DFT results

- Sr₂Au₃Si (Pmm2, no. 25): AM05 density of states within about 0.4 eV of the Fermi level 0.477 states/eV per atom
- Sc₃RuAl₃Sn₂ (P6̄2m, no. 189): HISS density of states within about 0.2 eV of the Fermi level 0.176 states/eV per atom
- ZrV₃CN₃ (Amm2, no. 38): PET-OMAD-S (machine-learned potential) (remark: without LO-TO splitting) highest zone-center phonon 749 cm-1
- CsLi₂Cl₃ (Immm, no. 71): DFT (r2SCAN) volume 24.3 Å³/atom
- LaCoO3 (R-3c): PBEsol+SOC density of states within about 0.4 eV of the Fermi level 0.748 states/eV per atom
- TlZnRhI₆ (P312, no. 149), in the unit cell of TlCdRhI₆: DFT (r2SCAN) calculated band gap 1.29 eV
- YAgAu₂ (P4/mmm, no. 123): DFT (r2SCAN) density 12.04 g/cm³, mean distance to the nearest neighbour 3.013 Å, lattice constant a 4.524 Å, lattice constant c 3.981 Å, mean distance from the Ag site to its 12 nearest neighbours 3.075 Å
- Ti₂VC₃ (P4/mmm, no. 123): DFT (r2SCAN) volume 9.7 Å³/atom
- ScPtRhIn (F-43m): MACE-MPA-0 (machine-learned potential) (remark: without LO-TO splitting) highest zone-center phonon 198 cm-1
- platinous sulfide (P4₂/mmc, no. 131): GW (G0W0 from r2SCAN) calculated smallest direct gap 1.518 eV [measured: band gap 0.64 eV (thermal gap)]
- Ge₂Sn₅C (Amm2, no. 38): DFT (r2SCAN) density of states within about 0.4 eV of the Fermi level 0.328 states/eV per atom, highest zone-centre vibration of the computed cell 691.4 cm⁻¹
- InGeO₃ (P3̄1m, no. 162): WC formation energy -1.46 eV/atom
- InGaAl2P4 (P-42m): GFN1-xTB (tight binding) lowest optical phonon at the zone centre (negative if imaginary) 70.57 cm⁻¹
- Ti₃MoAl₄ (C2/m, no. 12): DFT (r2SCAN) formation energy -0.41 eV/atom
- SrScS₂Cl (C2/m, no. 12): evGW0@r2SCAN calculated smallest direct gap 4.588 eV
- CdZnSSe (R3m, no. 160), uniaxial strain ∥ [0001]: -3%: DFT (PBEsol) energy relative to the unstrained cell 5.954 meV/atom, uniaxial stress, positive in tension -2.542 GPa